First-principles data

We ran PET-OMat-S (machine-learned potential) on Ce3FeIn in Pm-3m and found that its aggregate compressional wave velocity VP is 3.319 km/s, its transverse sound velocity vt of the polycrystalline aggregate is 1.595 km/s and its θD^el is 179.4 K.
When KLuTe4 in P4/nbm is calculated with GGA-PBEsol, the lowest ω_opt(Γ) (< 0 if imaginary) is 32.59 cm-1.
When Mn2P2O7 in P2_1/c is calculated with MS1, the magnetic moment is 0.9 μ_B/atom.
When Sc4GaC2Pb in P-6m2 is calculated with PET-OMAD-S (machine-learned potential), the shear modulus (VRH average) is 50.51 GPa, the Young's modulus (Voigt–Reuss–Hill average) is 125.5 GPa, the second-order elastic constant C11 is 165.5 GPa, the second-order elastic constant C12 is 52.85 GPa, the second-order elastic constant C13 is 34.47 GPa and the second-order elastic constant C33 is 158.6 GPa.
We ran GGA-PBEsol on Lu2S2Te in P-3m1 and found that its D_calc is 7.383 g/cm³, its average nearest-neighbor distance is 2.729 angstrom, its unit cell dimension a is 4.332 angstrom, its lattice parameter c is 7.496 angstrom and its mean distance between the lutetium site and the 4 closest atoms is 2.642 angstrom.
When Ir3Co in I4/mmm (+2% axial strain in the [001] direction) is calculated with HSE, the density of states N(E) averaged over approximately EF ± 0.2 eV is 0.551 states/eV per atom, the near-EF spin polarization is -14.34 % and the largest atomic spin magnetic moment is 2.276 μ_B.
When KAgC2N2 in R-3m (-3% strain along the [1-100] axis, no transverse cell relaxation) is calculated with r²SCAN (remark: doubtful), the electron effective mass m* is 0.76 m_e.
When Pd5Hg in P4/mmm is calculated with PET-OMAD-S (machine-learned potential), the second-order elastic constant C44 is 76.58 GPa, the Poisson's ratio (Voigt–Reuss–Hill average) is 0.380, the aggregate compressional wave velocity VP is 4.215 km/s, the transverse sound velocity vt of the polycrystalline aggregate is 1.853 km/s and the θD^el is 250.7 K.